Simulation summary

WF2(NH2)(g) dissociating to WF2(g) and NH2(g) by CCSD(T)//ωB97X-D3(BJ) (remark: not checked against measurements; a ground state's spin is unsure) → bond dissociation energy (BDE) at 0 K 3.79 eV
SiO2 on Si0.75Ge0.25(001) strained to Si, Si dangling bond (backed by two Si and one Ge, a centre of the Pb family) near the interface, 0.9 Å into the Si0.75Ge0.25 from interface 1, total charge 0, reaction: Si• + H2O → Si-OH + H by HSE06 + transition-state theory with a kT/h prefactor (remark: one path at one site in one model; the released atom ends up bonded, not free; not checked against measurements) → log10(k_forward [s⁻¹]), ZPE included, at 125 °C 2.8, log10(k_forward [s⁻¹]), ZPE included, at 400 °C 7.2
CF2 on fluorinated anatase-phase TiO2(101) with terminal and bridging F densities of 5.2 and 5.2 nm⁻², coverage 0.86 per nm², reacted: CF3 (with F from the surface, on Ti) by rev-vdW-DF2//r2SCAN+rVV10 (remark: not checked against measurements; other products may be lower) → reactive adsorption energy relative to the gas-phase molecule (negative = exothermic) -0.49 eV
O(2×1)/Mo(110) with threefold-hollow adsorption at θ_O = 0.5, surface Mo atom (bonded to O and 10 Mo, and to O of the adsorbate; 1.1 Å below the adsorbate-free surface's top heavy atom) beside intact adsorbed HCOOH, adsorbed at a surface density of 0.89 × 10¹⁴ per cm² by r2SCAN+rVV10 (remark: at best metastable, as a reacted form is lower) → d(Mo–O) 2.12 Å, smallest bond length d(Mo–Mo) 2.61 Å, longest Mo–Mo bond length 3.18 Å, substrate–adsorbate bond distance d(Mo–O) 2.20 Å
bulk CoCl2 in R-3m, etch reaction CoCl2(s) + 2 HI(g) → CoI2(g) + 2 HCl(g) by ωB97M-V//r2SCAN+rVV10 (remark: only r2SCAN+rVV10 has a lab check's verdict) → ΔE_rxn per atom removed (overall reaction) 2.06 eV
tetragonal (P42/nmc) phase of Hf0.5Zr0.5O2 doped with Al on 6.25% of cation sites, with 1.56% of the O sites vacant for charge compensation, in-plane lattice fixed to the polar phase's (111) plane at -3% biaxial strain, most stable orientation of this phase, one Hf15Zr15Al2O63 special quasirandom structure by r2SCAN+rVV10 (remark: the tetragonal cell is distorted, and is tetragonal only on average) → volumetric mass density 7.931 g/cm3, effective IR-active phonon frequency 279 cm⁻¹
bond scission of adsorbed CHCHCHCHCH that gives CHCHCCHCH* and H* on nickel (111) by r2SCAN+rVV10//rev-vdW-DF2 (remark: the same calculation in rev-vdW-DF2 missed its lab check) → activation energy (Ea) relative to the adsorbed reactant state 0.24 eV
rocksalt-structured GaN with 4.17% of its cation sites taken by Ca and 4.17% by Ti, unstressed, disorder represented by a single Ga44Ca2Ti2N48 quasirandom cell by r2SCAN+rVV10 (remark: this method missed its lab check) → energy difference from the wurtzite phase, E − E_wurtzite 754.2 meV per formula unit
Me-amd adsorbed on Al/Rh-terminated RhAl(110), Me-amd: N,N'-dimethylacetamidinate by RPBE//rev-vdW-DF2 (remark: the same calculation in rev-vdW-DF2 missed its lab check) → ΔEf (vs. CH4(g), NH3(g), H2(g)) 5.15 eV
adsorbed ZnCl2 on Ir(111) by detailed balance with unit sticking on r2SCAN+rVV10//rev-vdW-DF2 (remark: the same calculation in rev-vdW-DF2 missed its lab check on binding energies) → log10 of the desorption rate constant in s⁻¹ at 200 °C -6.9, log10 of the desorption rate constant in s⁻¹ at 300 °C -3.0, log10 of the desorption rate constant in s⁻¹ at 400 °C -0.3
adsorbate-free W(110), surface W atom (bonded to 10 W, and to Mo of the adsorbate; level with the adsorbate-free surface's top heavy atom; one of 2 alike) beside the adsorbed product of the step MoCl3* → MoCl2* + Cl* (earlier: MoCl5 dissociates at its bond to Cl, then the fragment gives Cl to the face), adsorbed at a surface density of 0.88 × 10¹⁴ per cm² by r2SCAN on r2SCAN+rVV10 geometries (remark: one Cl had left the Mo atom beforehand, which the equation doesn't show; the product may have lower forms) → atoms-in-molecules (AIM) charge on W in the ground state 0.00 e, final-state partial charge on W from Bader analysis, including the charge of the core hole -0.62 e, difference between the highest and lowest initial-state W 4f7/2 shifts of like atoms 0.23 eV
w-aluminum nitride, Si substituting for Al (SiAl), charge -1, atom: Si with 3 N at 1.80 to 1.82 Å and 2 Al at 2.45 Å, part of the defect by HSE06 ΔSCF on r2SCAN geometries (remark: such values missed their lab check; the frozen core may make Si's shifts 10 to 20% too large) → Si 2p core-level binding energy shift relative to substitutional Si on the Al site in charge state +1 -2.69 eV
clean ruthenium (0001) surface, inhibitor layer of chlorotrimethylsilane (bound by SiMe3Cl → SiC3H8Cl* + ½ H2), surface cell area 1.57 nm², 0.6 molecules nm⁻² by r2SCAN+rVV10 → ⟨d(Si–Ru)⟩ for bonds to the surface 3.01 Å, ⟨d(C–Ru)⟩ for bonds to the surface 2.30 Å, ⟨d(Cl–Ru)⟩ for bonds to the surface 2.56 Å, mean Bader charge of the largest adsorbed fragment of a molecule -0.33 e, change in the surface-normal dipole moment per cell compared with the uninhibited surface, positive if its positive end is on the vacuum side 0.69 e Å
RuO4 adsorption complex on OH-covered amorphous SiO2, with 4.1 OH groups/nm², associative (non-dissociative) adsorption at 0.69 nm⁻² by r2SCAN+rVV10 (remark: one small patch, and a learned potential made the glass; the surface is metastable, as it has a lower form) → E_def(surface) 0.02 eV, deformation energy of the adsorbate 0.00 eV, E_int between the deformed adsorbate and surface -0.66 eV, non-local dispersion part of the adsorption energy -0.32 eV, zero-point vibrational energy difference upon adsorption 0.02 eV, largest harmonic wavenumber of the adsorbed species 986 cm⁻¹
near-surface F out-diffusion in Al(111), F areal density 2.0 nm⁻², from the energetically preferred site 2.15–4.3 Å below the surface to that in the top 2.15 Å by r2SCAN+rVV10 + harmonic transition-state theory on rescaled rev-vdW-DF2 geometries and vibrations (remark: not checked against measurements) → decadic logarithm of the 200 °C rate coefficient in s⁻¹ 4.7, decadic logarithm of the 300 °C rate coefficient in s⁻¹ 6.1, decadic logarithm of the 400 °C rate coefficient in s⁻¹ 7.0
the third transition state in the aqueous cleavage of the Si-O bond of Si(OH)F2-OSi(OH)3 (a cluster model of SiO2) by F⁻, 3 further explicit waters, etchant at 1 mol/L, associative path; at this point: Si-O breaks and 3 H transfers by ωB97M-V/SMD//B3LYP-D4 → Si-O WBO (bond to leaving group) 0.46, IAO partial charge of the central Si 1.92 e, net atomic charge of the leaving O from IAO population analysis -1.00 e
a-InGaZnO4, Ga atom (with a share of the trapped electrons; neighbours O at 1.81, 1.86 and 1.92 Å; nearest metal In at 2.59 Å; 2.5 Å from the defect) at interstitial H (charge -1; as a hydroxyl; nearest metals Zn at 2.4 Å, Zn at 2.5 Å, Ga at 2.5 Å, Ga at 2.5 Å and In at 2.8 Å) by LAK ΔSCF on r2SCAN geometries (remark: not checked against measurements; a learned potential made the glass; metals trap two of the electrons, and in HSE06 such forms are almost never as stable as charge +1; without the cell's charged background, about 0.2 eV higher per unit of positive charge) → Ga 2p core-level shift (CLS) from the mean Ga binding energy in the pristine film -0.55 eV
Mo3Si(110) slab with one Ru atom substituted at the Mo site 4.1 Å below its Si-terminated surface by rev-vdW-DF2 (remark: this method missed its lab check on pure metals) → E_f(Ru_Mo) with respect to solid Ru and Mo 0.47 eV
cubic scandium trialuminide (Al3Sc) in Pm-3m, free-standing (110) slab, 1.3 nm thick,, 9 atomic planes, top and bottom surfaces terminated by aluminum by PBEsol on rescaled r2SCAN geometries → DOS at EF 0.437 states/(eV atom)
O vacancy in the vicinity of the a-InGaZnO4/a-Al2O3 interface, 1.5 Å into the amorphous InGaZnO4 from interface 1, total charge +1, reaction: H in the O vacancy → the vacancy + H on a nearby anion by HISS (remark: one path at one site in one model; not checked against measurements) → activation energy of the forward reaction 1.56 eV, activation energy of the reverse reaction 1.23 eV, reaction energy ΔEr (EFS − EIS) 0.33 eV
amorphous Ga-Zn oxide (Ga:Zn = 1:1), O atom (neighbours Ga at 1.80 Å (which has 4 O), Ga at 1.89 Å (5 O), Ga at 1.94 Å (3 O); 3.1 Å from the defect) at an O vacancy holding one H (charge -1; as H on metal; the missing O was bonded to 2 Ga and 2 Zn; nearest metals Ga at 1.5 Å, Ga at 1.6 Å, Zn at 1.9 Å, Zn at 2.4 Å and Zn at 2.9 Å) by HSE06 on r2SCAN geometries (remark: such values missed their lab check; a learned potential made the glass; metals trap two of the electrons, and in HSE06 such forms are almost never as stable as charge +1) → nuclear quadrupole coupling constant C_Q of ¹⁷O 5.39 MHz, quadrupolar asymmetry 0.44
gaseous WSF2⁺, doublet, cation of: difluorosulfidotungsten by ωB97X-D3(BJ) → W–S separation 2.050 Å, center-to-ligand W-F separation 1.804 Å, θ_F-W-F 133 degrees, bond angle ∠(F–W–S) 111 degrees
Y,Ti-codoped polar orthorhombic (Pca2_1) Hf0.5Zr0.5O2 with Y on 12.5% and Ti on 6.25% of the cation sites and compensating vacancies on 3.12% of the O sites, unstressed, disorder represented by a single Hf13Zr13Y4Ti2O62 quasirandom cell by r2SCAN+rVV10 → average Born effective charge of Y 4.02 e, average Born effective charge of Hf 5.22 e, average Born effective charge of Zr 5.27 e, average Born effective charge of Ti 4.86 e, average Born effective charge of O -2.62 e
the gas-phase ligand exchange SiH2I2 + BH3 → SiH3I + BH2I by PW6B95-D3(BJ)//ωB97X-D3(BJ) (remark: not checked against measurements) → H(products) − H(reactants) at 298 K 2.0 kJ/mol